DFT results

Task: estimate the HSE06 on r²SCAN geometries result for a Ga atom (bonded to 4 O at 1.83 to 1.88 Å) in amorphous InGaO_x (In/Ga = 1/1) (defect-free quenched configuration #3) (remark: such values missed their lab check; a learned potential made the glass).
Answer: quadrupole coupling C_Q of ⁷¹Ga 6.8 MHz

Q: What does r2SCAN give for a Ge_{N} center in 2H-aluminum nitride (net magnetization 1 μB (q = 0), 0 μB (q = -1)) (remark: such energies were too low in their lab check)?
A: The vertical emission energy if radiative (electron capture at charge 0) is 1.77 eV, the vertical photoionization energy (electron release from charge -1) is 3.14 eV, the vertical emission energy if radiative (hole capture at charge -1) is 1.77 eV and the vertical photoionization energy (hole release from charge 0) is 3.14 eV.

Task: estimate the LAK on r²SCAN geometries result for a Zn atom (bonded to 5 O; to 4 O without the defect; 3.63 Å from the defect) at interstitial H (charge -1; as a hydroxyl; nearest metals Ga at 2.2 Å, Zn at 2.2 Å, Ga at 2.5 Å, Zn at 2.6 Å and In at 3.1 Å) in amorphous indium gallium zinc oxide with an atomic ratio of In:Ga:Zn = 4:2:3 (remark: such values missed their lab check; a learned potential made the glass; metals trap two of the electrons, and in HSE06 such forms are almost never as stable as charge +1; includes a lasting rearrangement of the glass).
Answer: quadrupole coupling C_Q of ⁶⁷Zn 24.6 MHz

Task: estimate the r2SCAN result for the Σ5 (001) twist grain boundary in rock-salt HfN.
Answer: shortest Hf-Hf distance 2.96 Å, shortest Hf-N distance 2.07 Å and shortest N-N distance 2.85 Å

Q: What does PBE0-D3(BJ)/SMD//B3LYP-D4 with no outer waters give for [Co(NH3)(H2O)5]³⁺ + NH3 ⇌ [Co(NH3)2(H2O)4]³⁺ + H2O in water (remark: the same calculation in ωB97M-V/SMD missed its lab check; the method's mean absolute error on like measurements is 8.8 log units)?
A: The log10 of the binding constant at 25 °C is 12.0.

Q: What does HSE06-D3(BJ)//r²SCAN+rVV10 give for the reaction O-WF5* + ZnEt2 → O-WEtF4* + ZnEtF (ligand swap with a co-reactant; following O-H* + WF6 → O-WF5* + HF; the grafted W is bonded to one O of the surface) on α-cristobalite SiO2(101) with 4.9 single silanols per nm² (1.63 nm² cell) (remark: not checked against measurements; a higher saddle may lie on the way)?
A: The activation barrier (from the adsorbed state) is 0.68 eV, the transition-state energy (relative to the separated reactants) is -0.09 eV, the reverse barrier (from the adsorbed products) is 1.09 eV and the overall barrier (largest rise from any state to a later one, desorption included) is 1.54 eV.

Task: estimate the optB88-vdW//rev-vdW-DF2 result for SiH2OH on Ru(10-15) (remark: the same calculation in rev-vdW-DF2 missed its lab check; a bond is so stretched that an adsorbate may be little more than its pieces; some starts fell apart, so it may be short-lived).
Answer: formation energy (against H2O(g), SiH4(g) and H2(g)) -3.03 eV

Task: estimate the ωB97M-V//ωB97X-D3(BJ) result for gaseous ZnEt2(AsH3) (name: (arsine)diethylzinc) (remark: the ion is at best metastable).
Answer: H 1s share of the extra electron's orbital in the relaxed anion 38 %, As 4p share of the extra electron's orbital in the relaxed anion 29 %, C 2p share of the extra electron's orbital in the relaxed anion 7 %, Zn 4s share of the extra electron's orbital in the relaxed anion 4 %, share of the extra electron's orbital in the relaxed anion that lies outside the free atoms' occupied shells 17 % and root-mean-square radius of the extra electron's orbital in the relaxed anion 2.6 Å

Q: What does RPBE on r²SCAN geometries give for vacancy-mediated Li diffusion in ruthenium aluminide (space group Pm-3m) (occupying the Al lattice site, associated with a missing Al atom) (remark: not checked against measurements; a structure wasn't relaxed in its final electronic state; an upper bound; activation energies built on it missed their lab check)?
A: The migration barrier (in all three dimensions) is 3.00 eV and the top of the highest hop in which the guest moves (above the lowest guest-vacancy pair) is 2.58 eV.

Q: What does r2SCAN give for an O atom (neighbours Zn at 2.02 Å (which has 3 O), In at 2.05 Å (4 O), In at 2.07 Å (5 O); 2.37 Å from the defect) at an O vacancy holding two H (charge +1; as two H on metals; the missing O was bonded to 1 In and 3 Zn; nearest metals Zn at 1.8 Å, Zn at 1.9 Å, Zn at 2.1 Å, In at 2.6 Å and Ga at 3.2 Å) in amorphous indium gallium zinc oxide with an atomic ratio of In:Ga:Zn = 1:1:4 (remark: a learned potential made the glass; this form is never the stable one in HSE06)?
A: The isotropic ¹⁷O hyperfine coupling is -46.8 MHz, the principal ¹⁷O hyperfine value (smallest in size) is -30.5 MHz, the principal ¹⁷O hyperfine value (middle in size) is -30.7 MHz and the principal ¹⁷O hyperfine value (largest in size) is -79.2 MHz.

Task: estimate the HSE06 result for a vacancy of O in HfO2 (space group Pca21) (in its lowest form at each charge) (remark: the supercell may bias an open shell's anisotropy; a charge isn't stable at this strain; not checked against measurements).
Answer: change in formation energy at +2% biaxial strain in the (001) plane (charge +1, Fermi level at the valence band top) 42 meV

Q: What does BEEF-vdW on rev-vdW-DF2 geometries give for an ordered monolayer of the phosphonic acid C4H11O3P (R-PO(OH)2 → RPO3* + H2, R = butyl) on clean Co(0001) (3.81 molecules/nm², 1 per cell) (remark: not checked against measurements)?
A: The reaction energy per molecule (from the uncoated surface and the gas, negative if favourable) is -0.64 eV and the work function of the uncoated surface is 5.14 eV.